Simulation summary

(112̄0)-oriented Co₂Al₂Si surface in P3̄m1, no. 164, non-spin-polarized by DFT (r2SCAN) → surface energy per unit area 2.06 J/m2
(210)-oriented Pd₂Te surface in Pnma, no. 62 by DFT (r2SCAN) → surface energy per unit area 0.49 J/m2
(011)-oriented GeBrF₃ surface in Cmc2₁, no. 36 by r2SCAN+rVV10 → surface energy per unit area 0.12 J/m2
(110)-oriented AuPS₄ surface in P1̄, no. 2 by r2SCAN+rVV10 → surface energy per unit area 0.11 J/m2
(201̄)-oriented Zn₂Sn₂As₃P surface in C2, no. 5 by r2SCAN+rVV10 → surface energy per unit area 0.84 J/m2
(21̄1̄1)-oriented Ag₃O surface in P3̄1m, no. 162 by DFT (r2SCAN) → surface energy per unit area 0.87 J/m2
K2Zn3O4 in C2/c, (221) surface by DFT (r2SCAN) → surface energy per unit area 0.64 J/m2
rhombohedral BaTiO3 in R3m, (21-31) surface by DFT (r2SCAN) → surface energy per unit area 1.21 J/m2
Mg3TeSe2 in Cmc21, (100) surface by DFT (r2SCAN) → surface energy per unit area 0.43 J/m2
(100)-oriented MnIr₈ surface in I4/mmm, no. 139 by DFT (r2SCAN) → surface energy per unit area 2.90 J/m2
(213̄1)-oriented Ag₆In surface in R3̄, no. 148 by DFT (r2SCAN) → surface energy per unit area 0.79 J/m2
V3B4 in Immm, (001) surface by DFT (r2SCAN) → surface energy per unit area 3.80 J/m2